| formula | space group | case | theory | result |
|---|---|---|---|---|
| hexagonal Eu4OCl6 | P63mc, no. 186 | - | r2SCAN+rVV10 | rms displacement along one axis at 298 K (Eu) 0.116 Å; rms displacement along one axis at 298 K (O) 0.105 Å; rms displacement along one axis at 298 K (Cl) 0.129 Å |
| tantalite-(Mn) (manganese tantalate) | - | temperature: 300 K | r2SCAN+U | median free path (heat carriers) 38 nm; median speed (heat carriers) 2.5 km/s; median lifetime (heat carriers) 13 ps |
| CaZnP | C2/m | - | r²SCAN | Frohlich mass (hole) 1.1 m_e; Frohlich mass (electron) 0.58 m_e |
| trigonal MgBiTeO6 | P-31c, no. 163 | negative charge carriers (e⁻) | HSE06 with spin–orbit coupling | Seebeck coefficient at 900 K (doping 1e+18 per cm³) 9 μV/K; Seebeck coefficient at 900 K (doping 1e+19 per cm³) 9 μV/K; Seebeck coefficient at 900 K (doping 1e+20 per cm³) 9 μV/K; Seebeck coefficient at 900 K (doping 1e+21 per cm³) 4 μV/K |
| hexagonal AlMgY3S7 | P63, no. 173 | - | r²SCAN | electronic permittivity 6.06; ionic permittivity 8.95; refractive index 2.46; birefringence 0.003; reflectance below the gap 0.178; electronic polarisability 37.6 Å³ per formula unit |
| orthorhombic SrGe6N8 | Imm2, no. 44 | negative charge carriers (e⁻) | HSE06 with spin–orbit coupling | Seebeck coefficient at 300 K (doping 1e+18 per cm³) -552 μV/K; Seebeck coefficient at 300 K (doping 1e+19 per cm³) -354 μV/K; Seebeck coefficient at 300 K (doping 1e+20 per cm³) -166 μV/K; Seebeck coefficient at 300 K (doping 1e+21 per cm³) -56 μV/K |
| hexagonal perovskite rubidium nickel chloride | - | - | r2SCAN+U | mean on site force constant (Rb) 17 N/m; mean on site force constant (Ni) 118 N/m; mean on site force constant (Cl) 66 N/m |
| monoclinic PdGeO4 | C2/m, no. 12 | - | r2SCAN+rVV10 and r2SCAN | strongest infrared line 438 cm-1; strongest infrared line's intensity 1351 km/mol; total infrared intensity 3799 km/mol; highest polar longitudinal frequency 678 cm-1 |